compound & symmetry & case & method & remark & result & measured \\
\hline
lead ruthenium tantalum oxide Pb2RuTaO6 & P4/mmm & - & DFT (PBE) & - & density of states within about 0.2 eV of the Fermi energy 0.343 states/eV per atom; spin polarization P close to the Fermi level -30.57 %; maximum local spin moment 0.543 μ_B & - \\
zirconium carbide Zr2C & R-3m & - & r2SCAN meta-GGA & - & density of states within about 0.2 eV of the Fermi energy 0.523 states/eV per atom; ⟨v_F⟩ 3.995 10⁵ m/s & - \\
Pt2SbAs & P-6m2 & - & DFT (PBE) & doubtful: the average over energy may be far from the value at the Fermi level itself, and can even change the other way & density of states within about 0.2 eV of the Fermi energy 0.480 states/eV per atom & - \\
hafnium titanium nitride Hf3TiN4 & R-3m & +3% biaxial strain in the (0001) plane, other dimensions held & DFT (PBEsol) & - & density of states within about 0.2 eV of the Fermi energy 0.338 states/eV per atom; strain energy E_s 36.85 meV per atom; mean in-plane normal stress in the tension-positive convention 17.18 GPa & - \\
LaZn2 & Imma & - & r2SCAN meta-GGA & - & density of states within about 0.2 eV of the Fermi energy 0.796 states/eV per atom & - \\
Si2CGe & Pmn21 & +3.6% shear strain between [001] and [010] & DFT (PBEsol) & - & density of states within about 0.2 eV of the Fermi energy 0.138 states/eV per atom; strain energy E_s 6.520 meV per atom; shear stress 3.883 GPa & - \\
ε-ZrH2 & I4/mmm & - & r2SCAN meta-GGA & - & density of states within about 0.2 eV of the Fermi energy 0.199 states/eV per atom; ⟨v_F⟩ 4.509 10⁵ m/s & - \\
titanium tungsten nitride TiW2N3 & I4/mmm & - & DFT (PBE) & - & density of states within about 0.2 eV of the Fermi energy 0.527 states/eV per atom & - \\
Ga3N2As & I-4m2 & -4.5% biaxial strain in the (100) plane, other dimensions held & DFT (PBE) & - & density of states within about 0.2 eV of the Fermi energy 0.081 states/eV per atom; strain energy E_s 59.80 meV per atom; mean in-plane normal stress in the tension-positive convention -14.95 GPa & - \\
MoReP2Cl2 & P-6m2 & at 4 GPa & LAK & - & density of states within about 0.2 eV of the Fermi energy 0.650 states/eV per atom & - \\
C38-type MnAlGe & - & - & DFT-LDA & - & density of states within about 0.2 eV of the Fermi energy 0.647 states/eV per atom; spin polarization P close to the Fermi level -62.09 %; maximum local spin moment 1.635 μ_B & ordered moment 1.7 μB (Cu2Sb type, for Mn, M(I) site) \\
TaNbAsP & Imm2 & -1.2% biaxial strain in the (010) plane & DFT-LDA & - & density of states within about 0.2 eV of the Fermi energy 0.161 states/eV per atom; ⟨v_F⟩ 3.469 10⁵ m/s & - \\
scandium tantalum bismuth nitride Sc2TaBiN4 & P-6m2 & +1.5% uniaxial strain along [1-100] & DFT (PBE) & - & density of states within about 0.2 eV of the Fermi energy 0.267 states/eV per atom; strain energy E_s 2.486 meV per atom; uniaxial stress σ (positive in tension) 4.489 GPa & - \\
Pt3Zn5 & Pmm2 & - & optB88-vdW & - & density of states within about 0.2 eV of the Fermi energy 0.327 states/eV per atom & - \\
LiGaHf2O6 & P4/mmm & on the lattice of LiGaTi2O6 & r2SCAN meta-GGA & - & density of states within about 0.2 eV of the Fermi energy 0.255 states/eV per atom & - \\
Pb5C3Ge2 & R3m & at 2.5 GPa & RPBE & - & density of states within about 0.2 eV of the Fermi energy 0.290 states/eV per atom & - \\
Zr2NbN3 & P-3m1 & - & rSCAN & - & density of states within about 0.2 eV of the Fermi energy 0.360 states/eV per atom & - \\
vanadium molybdenum nitride VMoN2 & P-3m1 & +2.4% biaxial strain in the (0001) plane & revTPSS & - & density of states within about 0.2 eV of the Fermi energy 0.490 states/eV per atom; ⟨v_F⟩ 4.670 10⁵ m/s & - \\
lanthanum lutetium sulfide LaLu3S4 & Pm-3m & - & DFT-LDA & doubtful & density of states within about 0.2 eV of the Fermi energy 0.460 states/eV per atom & - \\
Ta3Si4As2 & C222 & - & DFT (PBEsol) & - & density of states within about 0.2 eV of the Fermi energy 0.366 states/eV per atom & - \\
Pt2In3 & P-3m1 & - & DFT (PBE) & doubtful: the average over energy may be far from the value at the Fermi level itself, and can even change the other way & density of states within about 0.2 eV of the Fermi energy 0.256 states/eV per atom & - \\
Fe-Ni compound Fe3Ni2 & C2/m & -1.5% uniaxial strain along [001] & DFT (PBE) & - & density of states within about 0.2 eV of the Fermi energy 0.988 states/eV per atom; spin polarization P close to the Fermi level -57.67 %; maximum local spin moment 2.501 μ_B & unstrained Fe0.6Ni0.4 (alloy, Fm-3m): ordered moment 2.44 μB (polycrystal, for Fe, 298 K, disordered, neutron scattering) \\
Nb-Ru-Co compound NbRu2Co & P4/mmm & - & DFT (PBE) & - & density of states within about 0.2 eV of the Fermi energy 1.156 states/eV per atom; ⟨v_F⟩ 3.683 10⁵ m/s; polycrystalline shear modulus in the Voigt-Reuss-Hill approximation 120.7 GPa; VRH-averaged elastic modulus E 313.0 GPa; elastic stiffness constant C11 357.7 GPa; elastic stiffness constant C12 200.3 GPa & - \\
Zr2Nb3C2N3 & I4mm & - & r2SCAN meta-GGA & - & density of states within about 0.2 eV of the Fermi energy 0.356 states/eV per atom & - \\
HCoSe2 & Cmcm & at 2.5 GPa & DFT-LDA & - & density of states within about 0.2 eV of the Fermi energy 0.486 states/eV per atom & - \\
Ni-Cu-Sn compound Ni2CuSn & F-43m & - & revPBE & - & density of states within about 0.2 eV of the Fermi energy 0.593 states/eV per atom; ⟨v_F⟩ 5.851 10⁵ m/s & - \\
Si2GeSn & R3m & - & DFT (PBE) & - & density of states within about 0.2 eV of the Fermi energy 0.058 states/eV per atom & - \\
Y2VAs2O2 & P-6m2 & at 2.5 GPa & DFT (PBEsol) & - & density of states within about 0.2 eV of the Fermi energy 0.431 states/eV per atom; spin polarization P close to the Fermi level 64.89 %; maximum local spin moment 1.079 μ_B & - \\
Pt-Fe compound Pt3Fe & R-3m & - & DFT (PBEsol) & - & density of states within about 0.2 eV of the Fermi energy 0.975 states/eV per atom; ⟨v_F⟩ 4.468 10⁵ m/s; spin polarization P close to the Fermi level 1.10 %; maximum local spin moment 2.958 μ_B & Pt3Fe (Pm-3m): ordered moment 3.3 μB (for Fe) \\
hexagonal close-packed Ni & - & -1.5% biaxial strain in the (0001) plane & DFT (PBE) & - & density of states within about 0.2 eV of the Fermi energy 1.852 states/eV per atom; spin polarization P close to the Fermi level -82.62 %; maximum local spin moment 0.691 μ_B & unstrained Ni (fcc, Fm-3m): ordered moment 0.6 μB (for Ni, 0 K, neutron diffraction) \\
black As & - & - & DFT-LDA & - & density of states within about 0.2 eV of the Fermi energy 0.092 states/eV per atom; polycrystalline shear modulus in the Voigt-Reuss-Hill approximation 19.95 GPa; VRH-averaged elastic modulus E 51.39 GPa; Hill-averaged Poisson ratio 0.288 & As (R-3m): Young's modulus 39.8 GPa \\
samarium manganese silicide SmMn2Si2 & I4/mmm & - & LAK & - & density of states within about 0.2 eV of the Fermi energy 0.827 states/eV per atom; spin polarization P close to the Fermi level 6.74 %; maximum local spin moment 5.021 μ_B & - \\